Calculated properties

Within PBEsol, TiVAl<sub>2</sub> (#123) is found to have a room-temperature resistivity of 19.7 μΩ cm.
Within rVV10, FeSi-type RuSi (#198) (remark: without LO-TO splitting) is found to have a highest phonon wavenumber at q = 0 (without LO–TO splitting) of 426 cm-1.
Within r2SCAN, Zr<sub>3</sub>N (#182) is found to have an atomic volume of 18.3 Å^3/atom.
Sr2Cu2HgO2Se2 (I4/mmm) was studied in HSE06, where its formation energy per atom equals -1.21 eV/atom.